DFT results

1. reaction 3 MoO2Br2(g) → Mo(s) + 2 MoOBr3(g) + 2 O2(g): rev-vdW-DF2 (remark: this method missed its lab check, putting depositions too far uphill) reaction energy without zero-point or thermal corrections 10.22 eV, Gibbs free energy change at 200 °C for gaseous reactants and products each at 1 bar 9.31 eV, Gibbs free energy change at 300 °C for gaseous reactants and products each at 1 bar 9.13 eV, Gibbs free energy change at 400 °C for gaseous reactants and products each at 1 bar 8.95 eV
2. the reaction Ru(chd)(CO)3(g) + 3 N2O(g) → Ru(s) + C6H6(g) + 3 CO2(g) + H2(g) + 3 N2(g), chd: 1,3-cyclohexadiene: r²SCAN+rVV10//rev-vdW-DF2 (remark: this method missed its lab check, putting depositions too far uphill) reaction energy without zero-point or thermal corrections -8.04 eV, Gibbs free energy change at 200 °C for gaseous reactants and products each at 1 bar -10.83 eV, Gibbs free energy change at 300 °C for gaseous reactants and products each at 1 bar -11.34 eV, Gibbs free energy change at 400 °C for gaseous reactants and products each at 1 bar -11.85 eV
3. reaction Rh(C2H4)2(acac)(g) + 7 HCOOH(g) → Rh(s) + 16 CO(g) + 29/2 H2(g), acac: acetylacetonate: rev-vdW-DF2 (remark: this method missed its lab check, putting depositions too far uphill) reaction energy without zero-point or thermal corrections 20.16 eV, Gibbs free energy change at 200 °C for gaseous reactants and products each at 1 bar 1.69 eV, Gibbs free energy change at 300 °C for gaseous reactants and products each at 1 bar -1.38 eV, Gibbs free energy change at 400 °C for gaseous reactants and products each at 1 bar -4.48 eV